Simulation summary

| Formula | Space group | System | Functional | Remark | Result |
|---|---|---|---|---|---|
| glassy SiO2 of low density | - | one H2O molecule, at one cell's lowest site, centred 2.82 Å from the nearest atom of the undisturbed glass, closest contact H to O 2.32 Å | r2SCAN+rVV10 | not checked against measurements; the glass is a bond-switching model | E_sol (vs. free gas, < 0 if bound) -0.48 eV; ZPE term in the dissolution energy 0.07 eV |
| pristine C54 TiSi2(001) | - | surface Ti atom (bonded to 8 Si, and to N of the adsorbate; level with the adsorbate-free surface's top heavy atom) beside intact adsorbed NF3, coverage 0.64 per nm² | r2SCAN ΔSCF on r2SCAN+rVV10 geometries | its lab check passed, but had no case like this; the thin slab distorts; the surface is metastable, as it has a lower form; its calibration, in a metal, may not carry over; at best metastable, as a reacted form is lower | BE(Ti 2p3/2) relative to the Fermi edge with single-line experimental calibration 453.75 eV |
| NbOI2-type monolayer of NbOBr2 in its polar form | - | doped by two symmetric gates, carriers at 300 K, atoms held fixed | PBEsol with spin-orbit coupling | not checked against measurements; rough if the carriers fill a light pocket | Fermi level (VBM set to zero) when doped with 10×10¹³ holes per square centimetre -3 meV; Fermi level (VBM set to zero) when doped with 3×10¹³ holes per square centimetre 37 meV; Fermi level (VBM set to zero) when doped with 1×10¹³ holes per square centimetre 68 meV; Fermi level relative to the conduction band minimum at an electron density of 1×10¹³ cm⁻² 18 meV; Fermi level relative to the conduction band minimum at an electron density of 3×10¹³ cm⁻² 75 meV |
| tungsten | Im-3m, cubic | freestanding 0.45-nm-thick (110)-oriented thin film, 2 atomic layers, 300 K, current along [1-1-1] | PBEsol on rescaled r2SCAN geometries | not checked against measurements | Sharvin conductance per unit width 9.03 G₀/nm; Sharvin conductance per unit area 1.57 ×10¹⁵ S/m²; area-normalized ballistic conductance relative to bulk 1.64; conductivity relative to bulk at the same constant relaxation time 1.24 |
| amorphous InGaZnO4 with 6.9×10¹⁴ OH/cm² | - | reaction C4H9S* + H* → BuSH at a full inhibitor layer of butanethiol (bound by BuSH + OH* → C4H9S* + H2O; 5.2 per nm²), 1.16 nm² cell | transition-state theory on optB88-vdW//r2SCAN+rVV10 | r2SCAN+rVV10 missed its lab check on layers' densities and losses; one patch of a glass that a learned potential made; the loss may only thin the layer; the slab has a lower form | log10 of the net rate per site in s⁻¹ at 150 °C, for this reaction in the absence of competing ones -4.2; log10 of the net rate per site in s⁻¹ at 250 °C, for this reaction in the absence of competing ones 0.1; log10 of the net rate per site in s⁻¹ at 350 °C, for this reaction in the absence of competing ones 2.9; log10 of the net rate per site in s⁻¹ at 450 °C, for this reaction in the absence of competing ones 4.9 |
| the reaction Ir(CH2CHCHCH2)Cp(g) → Ir(s) + 9/2 C2H2(g) + H2(g) | - | - | rev-vdW-DF2 | this method missed its lab check, putting depositions too far uphill | ΔEel for the reaction 8.86 eV; ΔG_rxn (200 °C, each gas at 1 bar) 4.81 eV; ΔG_rxn (300 °C, each gas at 1 bar) 4.08 eV; ΔG_rxn (400 °C, each gas at 1 bar) 3.35 eV |
| the gas-phase ion-pair formation e⁻ + Ni(CO)2(py) → Ni(CO)(py)⁻ + CO⁺ + e⁻ | - | py: pyridine | B2GP-PLYP-D3(BJ)//ωB97X-D3(BJ) | not checked against measurements; the double hybrid and the other functionals disagree; spin-contaminated; an electronic state is unsure | reaction threshold energy from thermochemistry at 0 K 17.06 eV |
| 4H-silicon carbide | P6_3mc, hexagonal | substitutional Ni impurity at the C site (NiC), 4H polytype, quasi-cubic (k) C site, charge +2, Ni relaxed off the site, like an interstitial beside a vacancy, no free-carrier scattering, 1e20 defects/cm³, 300 K, relaxation-time approximation | PBEsol (partly with r2SCAN force constants) + T-matrix and Boltzmann transport | the same calculation in r2SCAN missed its lab check on dopants that give free carriers; the defect's scattering is probably a little low; from a small supercell, whose images affect the defect strongly | upper cutoff frequency for 50% of the cumulative phonon thermal conductivity 2.2 THz; phonon mean free path at 50% cumulative thermal conductivity 1100 nm |
| elementary step Ta(CH3)3Cl2* + * → Ta(CH3)2Cl2* + CH3* on Al-terminated Al3Ta(110) | - | - | harmonic transition-state theory on r2SCAN+rVV10//rev-vdW-DF2 | the same calculation in rev-vdW-DF2 missed its lab check on barriers; an adsorbed state has a lower form, perhaps behind a barrier; DFT didn't follow the whole path | log10(kf/s⁻¹) at 200 °C 6.3; log10(kf/s⁻¹) at 300 °C 7.0; log10(kf/s⁻¹) at 400 °C 7.5 |
| polar o-phase (Pca21) HfO2 (101) film with 8 layers of metal ions and vacuum on both sides | - | polar axis c, with 4 H2O taken up on each face per 36 Å² cell | one-shot HSE06 on r2SCAN+rVV10 orbitals and geometries | not checked against measurements; it may have no barrier to the lower form; some molecules are loosely bound and turn easily; sensitive to the arrangement of H; only metastable; the k-mesh can miss a band edge | electron affinity from the bulk CBM at the positive polar surface 0.07 eV; Eea relative to the bulk conduction-band edge (negatively polarised face) 2.32 eV |
| pair of neutral I and Bi atoms in vacuum | - | lowest electronic state found, relative to the separate atoms | scalar-relativistic Hartree-Fock | not checked against measurements | interaction energy at a separation of 0.4 Å 9340.2 eV; interaction energy at a separation of 0.45 Å 6587.9 eV; interaction energy at a separation of 0.5 Å 4811.9 eV; interaction energy at a separation of 0.6 Å 2723.0 eV; interaction energy at a separation of 0.7 Å 1600.0 eV; interaction energy at a separation of 0.8 Å 990.0 eV |
| gaseous 4-FC6H4NH2 | - | name: 4-fluoroaniline | CCSD(T)//ωB97X-D3(BJ) | - | VIE 8.12 eV; adiabatic ionisation energy 7.74 eV |